DFT results

the aqueous reaction HF + Si(OH)3(NHSiF3) → SiF3(NH2) + SiF(OH)3, undissociated molecules at 1 mol/L in pure water, no explicit solvent by ωB97M-V/C-PCM//B3LYP-D4 (remark: checked against only a few measurements) => Gibbs energy of reaction at 25 °C -79.3 kJ/mol
transformation of H2O plus SiHF(OH)2 into SiF(OH)3 plus H2 under aqueous conditions, 1 molar in pure water, molecules treated as undissociated, explicit solvent omitted by DLPNO-CCSD(T)/CBS//B3LYP-D4 plus ωB97M-V/SMD solvation (remark: checked against only a few measurements) => Gibbs energy of reaction at 25 °C -86.5 kJ/mol